r²SCAN gives a Ga atom (bonded to 4 O; 2.58 Å from the defect) at an O vacancy (charge +2; the missing O was bonded to 1 Ga and 3 Zn; nearest metals Zn at 1.7 Å, Ga at 2.3 Å, Ga at 2.6 Å, Zn at 2.8 Å and Zn at 2.8 Å) in non-crystalline In–Ga–Zn oxide with [In]:[Ga]:[Zn] = 1:3:6 (remark: such values missed their lab check; a learned potential made the glass; includes a lasting rearrangement of the glass) a ⁷¹Ga C_Q of 11.2 MHz and an electric-field-gradient (EFG) asymmetry η of 0.62. LAK on r²SCAN geometries gives a Ga atom (bonded to 4 O; 3.52 Å from the defect) at an O vacancy holding one H (charge -1; as H on metal; the missing O was bonded to 2 Ga and 1 Zn; nearest metals Ga at 1.8 Å, Ga at 1.8 Å, Zn at 2.4 Å, Zn at 3.0 Å and Zn at 3.3 Å) in a-Ga-Zn-O (cation ratio Ga:Zn = 1:1) (remark: such values missed their lab check; a learned potential made the glass; metals trap two of the electrons; the sign means little, as η is near 1) a ⁷¹Ga C_Q of 10.0 MHz. LAK on r²SCAN geometries gives a Ga atom (with a share of the trapped electrons; neighbours O at 1.89, 1.94 and 2.00 Å; nearest metal Ga at 2.41 Å; 2.54 Å from the defect) at interstitial H (charge -1; as a hydroxyl; nearest metals Zn at 2.5 Å, Ga at 2.5 Å, Ga at 2.6 Å, Ga at 2.6 Å and Ga at 2.8 Å) in amorphous Ga-Zn oxide (Ga:Zn = 5:1) (remark: such values missed their lab check; a learned potential made the glass; metals trap two of the electrons) a ⁷¹Ga C_Q of -30.5 MHz and an electric-field-gradient (EFG) asymmetry η of 0.41. r²SCAN gives a Ga atom (bonded to 4 O; 3.40 Å from the defect) at interstitial H (charge -1; as H on metal; nearest metals Zn at 1.7 Å, In at 1.8 Å, Ga at 2.8 Å, Ga at 2.9 Å and Ga at 3.4 Å) in amorphous In-Ga-Zn oxide (In:Ga:Zn = 1:4:1) (remark: such values missed their lab check; a learned potential made the glass; usually not the lowest form at this charge) a ⁷¹Ga C_Q of 14.9 MHz and an electric-field-gradient (EFG) asymmetry η of 0.56. HSE06 on r²SCAN geometries gives a Ga atom (neighbours O at 1.80, 1.88 and 1.92 Å; H at 1.63 Å; nearest metal In at 2.97 Å; 1.63 Å from the defect) at interstitial H (charge -1; as H on metal; nearest metals Ga at 1.6 Å, In at 2.0 Å, Zn at 3.0 Å, Ga at 3.1 Å and In at 3.5 Å) in non-crystalline In–Ga–Zn oxide with [In]:[Ga]:[Zn] = 2:3:1 (remark: such values missed their lab check; a learned potential made the glass; usually not the lowest form at this charge; includes a lasting rearrangement of the glass) a ⁷¹Ga C_Q of 24.5 MHz and an electric-field-gradient (EFG) asymmetry η of 0.79. HSE06 on r²SCAN geometries gives a Ga atom (bonded to 4 O at 1.80 to 1.90 Å) (the 2nd highest in coupling of 5 such) in a-In-Ga-O (cation ratio In:Ga = 1:2) (non-defective cell, melt-quench realization 6) (remark: such values missed their lab check; a learned potential made the glass) a ⁷¹Ga C_Q of 20.7 MHz. r²SCAN predicts that a Ga atom (with a share of the trapped electrons; neighbours O at 1.89, 1.89 and 2.01 Å; nearest metal Ga at 2.53 Å; 1.37 Å from the defect) at an O vacancy (charge 0; the missing O was bonded to 3 Ga; nearest metals Ga at 1.4 Å, Ga at 1.5 Å, Ga at 2.3 Å, Ga at 3.3 Å and Ga at 3.3 Å) in amorphous Ga2O3 (remark: such values missed their lab check; a learned potential made the glass; the sign means little, as η is near 1) has a ⁷¹Ga C_Q of -23.9 MHz and an electric-field-gradient (EFG) asymmetry η of 0.92. LAK on r²SCAN geometries gives a Ga atom (bonded to 4 O; to 5 O without the defect; 2.08 Å from the defect) at an O vacancy (charge +2; the missing O was bonded to 2 In and 1 Ga; nearest metals Ga at 2.1 Å, In at 2.3 Å, In at 2.4 Å, In at 3.4 Å and In at 3.6 Å) in amorphous In-Ga oxide (In:Ga = 2:1) (remark: such values missed their lab check; a learned potential made the glass) a ⁷¹Ga C_Q of 14.3 MHz. HSE06 on r²SCAN geometries gives a Ga atom (bonded to 5 O; 3.90 Å from the defect) at an O vacancy with one H 2.7 Å away (charge -1; as H on metal; the missing O was bonded to 3 In; the metals nearest to the vacant site are Ga at 1.6 Å, In at 2.1 Å, In at 2.1 Å, In at 2.2 Å and In at 3.9 Å) in non-crystalline In–Ga–Zn oxide with [In]:[Ga]:[Zn] = 10:1:1 (remark: such values missed their lab check; a learned potential made the glass; it may ionize in a larger cell; metals trap two of the electrons, and in HSE06 such forms are almost never as stable as charge +1) a ⁷¹Ga C_Q of -23.6 MHz. HSE06 on r²SCAN geometries predicts that a Ga atom (bonded to 4 O at 1.85 to 1.87 Å) in amorphous In-Ga-Zn oxide (In:Ga:Zn = 1:1:4) (defect-free, quenched sample 6) (remark: such values missed their lab check; a learned potential made the glass) has a ⁷¹Ga C_Q of -10.3 MHz. LAK on r²SCAN geometries predicts that a Ga atom (bonded to 5 O; to 4 O without the defect; 3.34 Å from the defect) at an O vacancy with one H 3.3 Å away (charge -1; as H on metal; the missing O was bonded to 2 Ga and 1 Zn; the metals nearest to the vacant site are In at 1.5 Å, Ga at 1.8 Å, Zn at 2.1 Å, In at 3.2 Å and Ga at 3.3 Å) in non-crystalline In–Ga–Zn oxide with [In]:[Ga]:[Zn] = 1:2:1 (remark: such values missed their lab check; a learned potential made the glass; metals trap two of the electrons, and in HSE06 such forms are almost never as stable as charge +1) has a ⁷¹Ga C_Q of 12.1 MHz. HSE06 on r²SCAN geometries gives a Ga atom (neighbours O at 1.85, 1.85 and 1.85 Å; H at 1.62 Å; nearest metal In at 2.98 Å; 1.62 Å from the defect) at an O vacancy holding one H (charge +1; as H on metal; the missing O was bonded to 2 Ga and 1 Zn; nearest metals Ga at 1.7 Å, Zn at 2.1 Å, Ga at 2.4 Å, Zn at 3.5 Å and Zn at 3.6 Å) in non-crystalline In–Ga–Zn oxide with [In]:[Ga]:[Zn] = 1:1:2 (remark: such values missed their lab check; a learned potential made the glass) a ⁷¹Ga C_Q of -11.9 MHz and an electric-field-gradient (EFG) asymmetry η of 0.64. HSE06 on r²SCAN geometries predicts that a Ga atom (bonded to 4 O at 1.81 to 1.88 Å) in a-In-Ga-O (cation ratio In:Ga = 1:5) (non-defective cell, melt-quench realization 7) (remark: such values missed their lab check; a learned potential made the glass; the sign means little, as η is near 1) has a ⁷¹Ga C_Q of -17.4 MHz. r²SCAN gives a Ga atom (bonded to 4 O; 2.84 Å from the defect) at interstitial H (charge -1; as a hydroxyl; nearest metals Ga at 2.4 Å, Ga at 2.5 Å, Ga at 2.6 Å, Ga at 2.8 Å and Zn at 3.0 Å) in a-Ga-Zn-O (cation ratio Ga:Zn = 2:1) (remark: such values missed their lab check; a learned potential made the glass; metals trap two of the electrons; includes a lasting rearrangement of the glass) a ⁷¹Ga C_Q of 17.0 MHz and an electric-field-gradient (EFG) asymmetry η of 0.53. LAK on r²SCAN geometries gives a Ga atom (bonded to 4 O; 3.74 Å from the defect) at an O vacancy (charge 0; the missing O was bonded to 1 In, 1 Ga and 1 Zn; nearest metals Ga at 1.6 Å, Zn at 1.6 Å, In at 1.9 Å, Ga at 3.5 Å and Ga at 3.6 Å) in amorphous InGaZnO$_{4}$ quenched at 3 K/ps (remark: such values missed their lab check; a learned potential made the glass) a ⁷¹Ga C_Q of -25.3 MHz. HSE06 on r²SCAN geometries predicts that a Ga atom (bonded to 4 O; 2.92 Å from the defect) at interstitial H (charge +1; as a hydroxyl; nearest metals Zn at 2.4 Å, Ga at 2.4 Å, Zn at 2.5 Å, Zn at 2.7 Å and Ga at 2.9 Å) in a-Ga-Zn-O (cation ratio Ga:Zn = 1:2) (remark: such values missed their lab check; a learned potential made the glass) has a ⁷¹Ga C_Q of -13.3 MHz.